Cu2ZnSi0.75Sn0.25S4 [Pmn21, no. 31], disordered solid solution; r2SCAN; mixing energy per atom (ΔE_mix): 5.8 meV per atom; regular-solution interaction parameter: 0.248 eV per shared site; density: 4.19 g/cm³; excess volume relative to Vegard's law: 0.0 %